Calculated properties

formula, space group, case, theory, remark, result
rhombohedral ordered AlSe0.5S0.5, R3m, under biaxial strain of -1.2% in the (0001) plane, PBE+D4, -, conduction-band effective mass 0.48 mₑ
BaSrGe2O6, P4/mmm, -, PBE, -, V/N 12.0 A^3/atom
orthorhombic ScTaO4, Cmc21, -, SevenNet-0 (machine-learned potential), -, minimum optical phonon frequency ω_min at the Γ point (imaginary modes negative) 69.36 cm⁻¹
orthorhombic Pt3Cd3Ga2, Pmm2, -, WC, doubtful: it includes the strain energy of another functional's geometry, formation energy -0.23 eV atom⁻¹
Ti2AlC MAX phase, -, -, PBE, -, V/N 14.0 A^3/atom
monoclinic Fe3Ni5, Pm, -, PBE, -, calculated bandgap energy 0.00 eV
trigonal MgCd4ZnS6, P3m1, "+2.4% (10-10) biaxial strain, out-of-plane dimension fixed", HSE06@PBE, -, calculated bandgap energy 2.12 eV
SnS, -, "sheet, +3.2% uniaxial strain along a shortest lattice vector", LDA, "doubtful: the k-points may have missed a band edge, or a crossing of bands", "calculated direct gap Eg,dir 1.184 eV"